Calculated properties

| formula | symmetry | functional | molecular-field ordering temperature [K] | TCW [K] | magnon energy bandwidth [meV] | spin-wave velocity along the fastest direction [km s⁻¹] |
|---|---|---|---|---|---|---|
| orthorhombic MnTl2Te2 | Ibam | r2SCAN | 473 | -595 | 49 | 25 |
| VLi6Cl8 Suzuki phase | - | r2SCAN+U | 1.3 | -3.9 | 0.45 | 0.35 |